First-principles data

At the r2SCAN level, a Ga atom (bonded to 4 O; 2.93 Å from the defect) at interstitial H (charge -1; as a hydroxyl; nearest metals Zn at 2.6 Å, In at 2.8 Å, Ga at 2.9 Å, Ga at 2.9 Å and In at 3.1 Å) in reduced-density amorphous InGaZnO4 (ρ = 5.53 g cm⁻³) (remark: such values missed their lab check; a learned potential made the glass; it may ionize in a larger cell; metals trap two of the electrons, and in HSE06 such forms are almost never as stable as charge +1) shows a quadrupole coupling C_Q of ⁷¹Ga of -24.6 MHz and a field-gradient asymmetry η of 0.08.